Computed values

Calculations on Si in solid solution in HfB2 [P6/mmm] (rich limits from the elemental reference phases or the onset of spontaneous vacancy formation, neglecting secondary compound phases) with r2SCAN (remark: this method missed its lab check; may not be converged with the cell's size; this route is in doubt) yield an equilibrium activation energy for diffusion by the Hf vacancy mechanism, relative to its most stable site (Hf-rich limit) of 13.64 eV and an activation energy for Hf-vacancy-mediated diffusion at equilibrium under B-rich conditions, referenced to the most stable site of 5.61 eV.

With optB86b-vdW on r2SCAN geometries, we obtain for dissolved La in HfN [Fm-3m] (rich limits set by the pure elements or spontaneous vacancies, ignoring other compounds) (remark: the same calculation in r2SCAN missed its lab check) an equilibrium activation energy for diffusion by the Hf vacancy mechanism, relative to its most stable site (Hf-rich limit) of 6.13 eV and an activation energy for Hf-vacancy-mediated diffusion at equilibrium under N-rich conditions, referenced to the most stable site of 4.47 eV.